Calculated properties

Formula & Symmetry & System & Method & Remark & Result \\
\hline
clean W(110) + 1.2 H/nm² & - & recoil ejection of W from the surface, outward normal kick of 11.1 eV, W site with 10 W-W and 1 W-H bonds to the surface, 1.10 Å down from the uppermost atom, 0.85 nm² surface cell at 0 K, one trajectory & r2SCAN molecular dynamics & - & magnetization integrated over the atomic spheres of the W at 164.27 fs 4.38 Bohr magnetons; magnetization integrated over the atomic spheres of the W at 211.48 fs 4.49 Bohr magnetons; magnetization integrated over the atomic spheres of the W at 267.52 fs 4.53 Bohr magnetons \\
diamond cubic Si & Fd-3m & vacancy of Si next to interstitial Li, charge +1, spin 1, about C3v symmetry & HSE06 hybrid DFT & - & total net spin on lithium atoms 0.32 electrons; total net spin on silicon atoms 1.68 electrons \\
CH$_{2}$CH$_{2}$CH$_{2}$CH$_{2}$CH$_{2}$CH ring adsorbed on Ir(100) & - & - & rev-vdW-DF2 & - & total net Bader charge summed over the adsorbate atoms 0.02 e; ΔΦ (after minus before adsorption) at one adsorbate per 1.19 nm² -0.86 eV; highest adsorbate normal-mode frequency (harmonic approximation) 2972 cm-1 \\
gaseous CoCl(NH2) & - & name: amidochlorocobalt & binary-encounter-Bethe (BEB) theory on G0W0 levels//ωB97X-D3(BJ) & not checked against measurements & ⟨σ$_{ion}$ v⟩ for Maxwellian electrons at kT_e = 2 eV 2.5e-16 m³/s; ⟨σ$_{ion}$ v⟩ for Maxwellian electrons at kT_e = 3 eV 2e-15 m³/s; ⟨σ$_{ion}$ v⟩ for Maxwellian electrons at kT_e = 5 eV 1.3e-14 m³/s; ⟨σ$_{ion}$ v⟩ for Maxwellian electrons at kT_e = 10 eV 6.6e-14 m³/s \\
surface reaction SiH$_{4}$(ads) → SiH$_{3}$(ads) + H(ads) on Co/Si-terminated CoSi(100) initially covered with CO at 3.4 per nm² & - & A = 1.17 nm² & r2SCAN+rVV10//rev-vdW-DF2 & the same calculation in rev-vdW-DF2 missed its lab check on clean surfaces' barriers; the slab's lower magnetic state isn't used; the clean surface's value is doubtful & transition-state energy relative to that on the clean surface, both referenced to the gas phase -0.09 eV \\
wurtzite GaN & - & Tc on Ga's site, charge +1, spin 1/2, about Cs symmetry, nucleus: Ga with 4 N at 1.93 to 1.98 Å, 3.15 Å from the atom with the most spin, mean of 4 alike & PBEsol on HSE06 geometries & - & ⁶⁹Ga quadrupolar coupling constant C$_{Q}$ 14.4 MHz; spin density integrated over the atom's Voronoi cell 0.004 electrons \\
H$_{2}$O$_{2}$* → 2 OH* on O-precovered Mo(110) (10.7 O/nm²) & - & A = 1.12 nm² & RPBE//rev-vdW-DF2 & not checked against measurements; an adsorbed state may be short-lived; the layer has a lower arrangement that the search missed & energy change of the surface reaction, each species adsorbed on its own -4.68 eV \\
the reaction MoI2* → MoI* + I* on Si-terminated Mo5Si3(110) & - & - & rev-vdW-DF2 & this method missed its lab check; the barrier may be too low, as DFT didn't follow the whole path & intrinsic activation energy of the surface step, from the adsorbed reactant 1.50 eV \\
OH-covered β-Ga$_{2}$O$_{3}$(010) (terminal hydroxyl density 5.8 nm⁻², bridging hydroxyl density 5.8 nm⁻²) & - & surface O atom (bonded to H and Ga, and to Ti of the adsorbate; 0.4 Å below the adsorbate-free surface's top heavy atom; one of 2 alike) beside the adsorbed product of the step O-H* + TiCl4 → O-TiCl3* + HCl, 0.73 nm⁻² coverage & HSE06 ΔSCF on r2SCAN+rVV10 geometries & its lab check passed, but had no case like this; the product may have lower forms & O 1s binding energy (referenced to the vacuum level of the adsorbate-free surface, calibrated to one measured line) 537.40 eV; O 1s relative binding energy (substrate line set to zero) 1.64 eV \\
gaseous CF2=C=CF2 & - & name: tetrafluoroallene & binary-encounter-Bethe (BEB) theory on G0W0 levels//ωB97X-D3(BJ) & this method missed its lab check & maximum total EI cross section 9.47 Å² \\
a free-standing (111) film of 5 cation layers cut from polar orthorhombic (Pca21) ZrO2 & - & polar axis c, with 1 HF taken up on each face per 46 Å² cell & r2SCAN+rVV10 & not checked against measurements; includes the effect of the field from its faces' net charge; it may have no barrier to the lower form; only metastable & surface excess stress per side of the slab, at right angles to the 7.17 Å cell axis (negative if compressive) 1.28 N/m; absolute excess shear stress per surface along the 7.17 Å lattice vector 0.16 N/m \\
amorphous ternary oxide containing indium and gallium in a mole ratio of 1 to 5 & - & O atom (bonded to 3 Ga; 3.04 Å from the defect) at an O vacancy holding one H (charge -1; as H on metal; the missing O was bonded to 1 In and 2 Ga; nearest metals Ga at 1.6 Å, In at 1.7 Å, Ga at 2.2 Å, Ga at 3.3 Å and In at 3.4 Å) & r2SCAN meta-GGA & such values missed their lab check; a learned potential made the glass; metals trap two of the electrons, and in HSE06 such forms are almost never as stable as charge +1; includes a lasting rearrangement of the glass & ¹⁷O QCC (C_Q) 5.38 MHz; quadrupole asymmetry parameter η 0.86 \\